VCoSi (vanadium cobalt silicide) (space group #166), neutral vanadium interstitial, relative to the pure elements, supercell of 24 atoms by DFT-PBEsol → E_f -0.81 eV